Simulation summary

- Nb₄W₅(001) in I4/mmm, tetragonal: r²SCAN surface energy γ 3.50 J/m²
- NaPd₂(111) in Fd3̄m, cubic: r²SCAN surface energy γ 1.05 J/m²
- gamma-In2Se3 in P61, (10-11) surface: r2SCAN+rVV10 surface energy γ 0.47 J/m²
- CNbTa(011̄1) in P3m1, trigonal: r²SCAN surface energy γ 2.58 J/m²
- PTe₅Zr₄(001) in C2/m, monoclinic: r²SCAN surface energy γ 0.28 J/m²
- Heusler Au₂InZr(211) in Fm3̄m, cubic: GGA-PBEsol surface energy γ 1.31 J/m²
- IrNiZr(121) in Imma, orthorhombic, spin-unpolarized: r²SCAN surface energy γ 2.28 J/m²
- AgCaPd₂(114) in I4/mmm, tetragonal: r²SCAN surface energy γ 0.94 J/m²
- TcTi₃(013) in Immm, orthorhombic: r²SCAN surface energy γ 2.27 J/m²
- Ti6HgBi in Pm-3, (211) surface: r²SCAN surface energy γ 1.59 J/m²
- Sc₅Si₆(010) in Cmmm, orthorhombic: r²SCAN surface energy γ 1.23 J/m²
- IrTiZr(110) in Imma, orthorhombic: r²SCAN surface energy γ 2.36 J/m²